Calculated properties

Within HSE06+SOC, hole-type charge carriers in Rb2AgTaS4 (No. 70) is found to have a Seebeck coefficient S at T = 600 K and doping concentration 1e+18 cm⁻³ of 725 μV K⁻¹, a Seebeck coefficient S at T = 600 K and doping concentration 1e+19 cm⁻³ of 526 μV K⁻¹, a Seebeck coefficient S at T = 600 K and doping concentration 1e+20 cm⁻³ of 330 μV K⁻¹ and a Seebeck coefficient S at T = 600 K and doping concentration 1e+21 cm⁻³ of 150 μV K⁻¹.

LaInO3 (No. 185) was studied in r²SCAN, where its u_rms of La along c at 298 K equals 0.085 angstrom, its root-mean-square displacement of lanthanum perpendicular to the c axis at 298 K equals 0.064 angstrom, its u_rms of In along c at 298 K equals 0.061 angstrom, its root-mean-square displacement of indium perpendicular to the c axis at 298 K equals 0.074 angstrom, its u_rms of O along c at 298 K equals 0.084 angstrom and its root-mean-square displacement of oxygen perpendicular to the c axis at 298 K equals 0.084 angstrom.

Li2GeF6 (No. 150) was studied in r²SCAN, where its longitudinal piezoelectric e constant maximised over direction equals 0.06 C/m2, its largest longitudinal piezoelectric modulus d equals 1.0 pC/N, its max. shear d coefficient equals 4.2 pC/N, its magnitude of dh equals 0.0 pC/N, its effective g33 along the optimum direction equals 17.0 mV m/N and its square of the maximum thickness-mode electromechanical coupling factor equals 0.1 %.

Within r²SCAN+SOC, electron transport in CsTbS2 (No. 166) is found to have a Seebeck coefficient S at room temperature and doping concentration 1e+18 cm⁻³ of -514 μV K⁻¹, a Seebeck coefficient S at room temperature and doping concentration 1e+19 cm⁻³ of -318 μV K⁻¹, a Seebeck coefficient S at room temperature and doping concentration 1e+20 cm⁻³ of -139 μV K⁻¹ and a Seebeck coefficient S at room temperature and doping concentration 1e+21 cm⁻³ of -36 μV K⁻¹.

Hole-type charge carriers in BaSrTiO4 (No. 107) was studied in r²SCAN+SOC, where its Seebeck coefficient S at room temperature and doping concentration 1e+18 cm⁻³ equals 718 μV K⁻¹, its Seebeck coefficient S at room temperature and doping concentration 1e+19 cm⁻³ equals 520 μV K⁻¹, its Seebeck coefficient S at room temperature and doping concentration 1e+20 cm⁻³ equals 325 μV K⁻¹ and its Seebeck coefficient S at room temperature and doping concentration 1e+21 cm⁻³ equals 151 μV K⁻¹.

Within HSE06+SOC, hole-type charge carriers in La2ReO5 (No. 87) is found to have a Seebeck coefficient S at T = 600 K and doping concentration 1e+18 cm⁻³ of 778 μV K⁻¹, a Seebeck coefficient S at T = 600 K and doping concentration 1e+19 cm⁻³ of 580 μV K⁻¹, a Seebeck coefficient S at T = 600 K and doping concentration 1e+20 cm⁻³ of 380 μV K⁻¹ and a Seebeck coefficient S at T = 600 K and doping concentration 1e+21 cm⁻³ of 175 μV K⁻¹.

V3O7 (No. 15) (600 K) was studied in r²SCAN+U, where its lattice thermal conductivity equals 2.5 W/m·K, its lattice thermal conductivity κ_pure of isotopically pure material equals 2.5 W/m·K, its lattice thermal conductivity at a grain size of 100 nm equals 2.2 W/m·K, its lattice thermal diffusivity equals 0.81 mm²/s, its volumetric heat capacity at constant volume equals 3.04 MJ/(m³ K) and its heat-capacity-weighted anharmonic linewidth (% of frequency) equals 6.0.

Within r²SCAN and r²SCAN+rVV10, NH4AlF4 (No. 135) is found to have a static relative permittivity of 6.1.

TlTbP2Se6 (No. 4) (600 K) was studied in r²SCAN+rVV10, where its lattice thermal conductivity equals 0.41 W/m·K, its lattice thermal conductivity κ_pure of isotopically pure material equals 0.41 W/m·K, its lattice thermal conductivity at a grain size of 100 nm equals 0.35 W/m·K, its lattice thermal diffusivity equals 0.26 mm²/s, its volumetric heat capacity at constant volume equals 1.56 MJ/(m³ K) and its heat-capacity-weighted anharmonic linewidth (% of frequency) equals 5.1.

CdSnSbAs (No. 9) was studied in r²SCAN+rVV10, where its average on-site force constant of Cd equals 83 N/m, its average on-site force constant of Sn equals 147 N/m, its average on-site force constant of Sb equals 127 N/m and its average on-site force constant of As equals 138 N/m.

Within r²SCAN, WMo3 (R-3m) is found to have a resistivity at room temperature with current parallel to a of 5.5 μΩ cm and a c-axis resistivity at room temperature of 5.5 μΩ cm.

Mn2Co21B6 (No. 225) was studied in r²SCAN, where its closest Co–B contact distance equals 2.07 angstrom, its distance between nearest cobalt atoms equals 2.31 angstrom and its closest Mn–Co contact distance equals 2.40 angstrom.